Simulation summary

compound & symmetry & case & theory & work function Φ [eV] \\
\hline
CuAl5 & P4/mmm & (103) surface & r2SCAN+rVV10 & 4.21 \\
C3 Ta1 Zr2(001) surface & I4/mmm & - & DFT-r2SCAN & 3.12 \\
Ba1 Tl8(11-1) surface & I4/mmm & - & r2SCAN+rVV10 & 3.25 \\
Ni2Al & P-3m1 & (01-12) surface, no spin & DFT-r2SCAN & 4.83 \\
Sn2 Y1(130) surface & Cmcm & - & DFT-r2SCAN & 3.94 \\
Pb4 Se5 Tl1(112) surface & I4/mmm & - & r2SCAN+rVV10 & 4.59 \\
Co6 Sc12 Te1(111) surface & Im-3 & - & DFT-r2SCAN & 3.57 \\
Ir3InGa2 & P-3m1 & (11-20) surface & DFT-r2SCAN & 4.95 \\
Co4 Sm1 Sn6(100) surface & I-42m & - & r2SCAN+rVV10 & 4.21 \\
Ca1 Ir4 La8(40-1) surface & C2/m & - & DFT-r2SCAN & 2.62 \\
Nb2 Ta4 W3(01-13) surface & P-3m1 & - & DFT-r2SCAN & 4.73 \\
N1 Zr2(101) surface & P4$_2$/mnm & - & DFT-r2SCAN & 3.04 \\
Au1 In2 Pd1(02-21) surface & P-3m1 & - & RPBE & 3.96 \\
Hg1 Ir2 Tb2(11-1) surface & C2/c & - & DFT-PBEsol & 3.65 \\
Pt3 Te2(0001) surface & P-3m1 & - & DFT-r2SCAN & 4.66 \\
Fe8 Mn1(332) surface & I4/mmm & - & DFT-r2SCAN & 4.06 \\
Ba3 In1 N1(010) surface & C2/m & - & DFT-r2SCAN & 2.63 \\
AuRhTe4 & C2/m & (111) surface & r2SCAN+rVV10 & 4.80 \\
B8 Ru6 Ta7(11-20) surface & P6/m & - & DFT-r2SCAN & 4.71 \\
Ca2PbGe2 & P4/mbm & (211) surface & DFT-r2SCAN & 3.67 \\
Mg1 N6 Zr5(10-1) surface & C2/m & - & DFT-r2SCAN & 1.96 \\
Ga1 Li1 Mg2(110) surface & Fm-3m & - & DFT-r2SCAN & 3.72 \\
Ca1 Mg1 Pd1(100) surface & Pnma & - & r2SCAN+rVV10 & 2.74 \\
half-Heusler TiPdSb(110) surface & - & - & r2SCAN+rVV10 & 4.46 \\
C4 Co1 Lu3(001) surface & Immm & - & DFT-r2SCAN & 2.58 \\
Al1 Mg1 Pd1(013) surface & Imma & - & DFT-r2SCAN & 4.09 \\
Ca2 Gd1 O3(105) surface & Immm & - & r2SCAN+rVV10 & 3.31 \\
LaIr2Ge2 & P4/nmm & (100) surface & r2SCAN+rVV10 & 4.10 \\
Mg5 Pd3(211) surface & I4/mcm & - & r2SCAN+rVV10 & 3.62 \\
Ir2 Mn1(311) surface & Cmmm & treated as non-magnetic & DFT-r2SCAN & 5.34 \\
Al1 Zr2(321) surface & I4/mcm & - & DFT-r2SCAN & 3.69 \\
Au1 Be2 Ti2(301) surface & P4/mbm & - & DFT-r2SCAN & 4.14 \\